First-principles data

V_O + NH complex near the a-Al₂O₃/a-InGaZnO₄ interface, within non-crystalline InGaZnO₄, 1.5 Å from interface no. 1 / HSE06 (remark: one site in one model; a metastable level; the glass itself may hold the carrier; this method missed its lab check) / (+3/+2) charge transition level above the VBM of amorphous InGaZnO₄ 0.96 eV
h-BN-like GaN with 8.33% Nd substitution on the cation sublattice, layers constrained to be planar, 0 GPa, Ga₄₄Nd₄N₄₈ quasirandom supercell, single configuration / PBEsol (remark: not checked against measurements) / energy difference from the wurtzite phase, E − E_wurtzite 403.6 meV per formula unit